formula	case	theory	remark	Ga 2p3/2 CLS relative to the substrate component [eV]
bare a-InGaZnO<sub>4</sub> surface	surface Ga atom (bonded to 5 O; 4.1 Å below the adsorbate-free surface's top heavy atom) beside reacted GaMe3 (split into C2H6Ga (on O) and CH3 (on Ga)), coverage 0.86 per nm²	PBEsol ΔSCF on r2SCAN+rVV10 geometries	its lab check passed, but had no case like this; one small patch, and a learned potential made the glass; other products may be lower	0.20